Si dangling bond back-bonded to three O atoms near the interface of SiO$_2$ on Si$_{0.75}$Ge$_{0.25}$(001) strained to Si, 3.6 Å into the amorphous SiO2 from interface 2, total charge 0, reaction: Si-H + H2O → Si-OH + H2 by HSE06 hybrid DFT (remark: one path at one site in one model; an end point may not be fully relaxed; the path dips below its start; not checked against measurements) => E$_{rel}$ of the initial state (ref. charge-neutral passivated site alone and free H$_2$O) -0.11 eV
three-coordinated Si defect (2 × Si, 1 × O neighbors) near the interface of Si(001) with SiO$_2$, 1.2 Å into the Si from interface 1, total charge 0, reaction: Si-H + H2O → Si-OH + H2 by r²SCAN+rVV10 (remark: one path at one site in one model; not checked against measurements) => E$_{rel}$ of the initial state (ref. charge-neutral passivated site alone and free H$_2$O) -0.63 eV, E$_{TS}$ − [E(neutral passivated site) + E(H$_2$O, gas)] 0.66 eV
Ga DB backed by three N atoms near the interface of SiO$_2$ with the polar faces of GaN, 0.7 Å into the GaN from interface 1, the Ga face, (0001), of GaN against SiO2, total charge 0, reaction: Ga-H + H2O → Ga-OH + H2 by HISS (remark: one path at one site in one model; the molecule starts bonded to another atom; an end point may not be fully relaxed; not checked against measurements) => E$_{rel}$ of the initial state (ref. charge-neutral passivated site alone and free H$_2$O) -1.80 eV
interface between Si$_4$O$_5$N$_2$ and Si(001), Si dangling bond (backed by three Si, a model of the Pb1 centre) near the interface, 1.0 Å into the Si from interface 2, total charge 0, reaction: Si-H + H2O → Si-OH + H2 by r2SCAN meta-GGA (remark: one path at one site in one model; the bonds that change differ from those named; not checked against measurements) => E$_{rel}$ of the initial state (ref. charge-neutral passivated site alone and free H$_2$O) -0.28 eV, E$_{TS}$ − [E(neutral passivated site) + E(H$_2$O, gas)] 1.82 eV
a Si dangling bond (backed by three O) near the interface of SiO2 on the polar faces of 4H-SiC, 4.6 Å into the amorphous SiO2 from interface 1, the Si face, (0001), of 4H-SiC against SiO2, total charge 0, reaction: Si-F + H2O → Si-OH + HF by RPBE (remark: one path at one site in one model; not checked against measurements) => E$_{rel}$ of the initial state (ref. charge-neutral passivated site alone and free H$_2$O) 0.39 eV, relative energy of the final state (zero = neutral passivated site alone + H$_2$O gas) 0.59 eV